First-principles data

a Si dangling bond (backed by three O) near the interface of SiO2 on Si(001) (model 3), 3.6 Å into the amorphous SiO2 from interface 2, total charge 0, reaction: Si-H + NH3 → Si-NH2 + H2 by r²SCAN+rVV10 + transition-state theory with a kT/h prefactor (remark: one path at one site in one model; the products have a lower arrangement; not checked against measurements) -> log10 of the ZPE-corrected reverse rate constant in s⁻¹ at 125 °C -8.5, log10 of the ZPE-corrected reverse rate constant in s⁻¹ at 400 °C 0.5
near-interface V_O at Ge(001)/GeO2, interface model 2, 1.5 Å into the Ge from interface 1, total charge 0, reaction: Ge-Ge + H2 → Ge-H + H-Ge by r²SCAN+rVV10 + transition-state theory with a kT/h prefactor (remark: one path at one site in one model; the products have a lower arrangement; not checked against measurements) -> log10 of the ZPE-corrected reverse rate constant in s⁻¹ at 125 °C -2.2, log10 of the ZPE-corrected reverse rate constant in s⁻¹ at 400 °C 4.2
normal C-O bond in the near-interface region of the SiO2/4H-SiC(1-100) stack, 0.4 Å into the amorphous SiO2 from interface 1, total charge 0, reaction: C-O + H2O → C-OH + H-O by HSE06 + transition-state theory with a kT/h prefactor (remark: one path at one site in one model; may include a change elsewhere in the stack; more than one step, with one saddle converged; the products have a lower arrangement; not checked against measurements) -> log10 of the ZPE-corrected reverse rate constant in s⁻¹ at 125 °C -6.5, log10 of the ZPE-corrected reverse rate constant in s⁻¹ at 400 °C 1.6
Si dangling bond (backed by one Ge, one O and one Si) near the interface of HfO2/SiO2 on Si0.75Ge0.25(001) strained to Si, 0.6 Å into the Si0.75Ge0.25 from interface 1, the upper (001) face of Si0.75Ge0.25 against SiO2, total charge 0, reaction: Si• + H2O → Si-OH + H by r²SCAN + transition-state theory with a kT/h prefactor (remark: one path at one site in one model; the released atom ends up bonded, not free; an end point may not be fully relaxed; the products have a lower arrangement; not checked against measurements) -> log10 of the ZPE-corrected reverse rate constant in s⁻¹ at 125 °C 5.8, log10 of the ZPE-corrected reverse rate constant in s⁻¹ at 400 °C 8.9
unsaturated bond on a Si atom bonded to three other Si atoms, close to the interface of Si2N2O on Si(001), 1.0 Å into the Si from interface 2, total charge 0, reaction: Si• + H2O → Si-OH + H by RPBE + transition-state theory with a kT/h prefactor (remark: one path at one site in one model; the bonds that change differ from those named; the released atom ends up bonded, not free; not checked against measurements) -> log10 of the ZPE-corrected reverse rate constant in s⁻¹ at 125 °C 1.3, log10 of the ZPE-corrected reverse rate constant in s⁻¹ at 400 °C 6.3
SiO2 on Si0.75Ge0.25(001) strained to Si, Si dangling bond (backed by two Si and one Ge, a centre of the Pb family) near the interface, 0.9 Å into the Si0.75Ge0.25 from interface 1, total charge 0, reaction: Si-F + H2O → Si-OH + HF by RPBE + transition-state theory with a kT/h prefactor (remark: one path at one site in one model; not checked against measurements) -> log10 of the ZPE-corrected reverse rate constant in s⁻¹ at 125 °C 3.3, log10 of the ZPE-corrected reverse rate constant in s⁻¹ at 400 °C 7.4
a Si dangling bond (backed by three O) near the interface of SiO2 on Si0.5Ge0.5(001) strained to Si, 3.6 Å into the amorphous SiO2 from interface 2, total charge 0, reaction: Si-H + H′2 → Si-H′ + HH′ by RPBE + transition-state theory with a kT/h prefactor (remark: one path at one site in one model; an end point may not be fully relaxed; the path dips below its end; the same calculation in HSE06 missed its lab check) -> log10 of the ZPE-corrected reverse rate constant in s⁻¹ at 125 °C -19.2, log10 of the ZPE-corrected reverse rate constant in s⁻¹ at 400 °C -5.9